First-principles data

Calculations on a pair of neutral C and Y atoms in vacuum (lowest electronic state found, classical scattering by the repulsive part of the potential, by centre-of-mass energy) with scalar-relativistic ωB97M-V (remark: not checked against measurements) yield a momentum-transfer cross section (at 100 eV) of 2.48 Å², a momentum-transfer cross section (at 300 eV) of 1.45 Å², a momentum-transfer cross section (at 1000 eV) of 0.663 Å² and a momentum-transfer cross section (at 3000 eV) of 0.285 Å².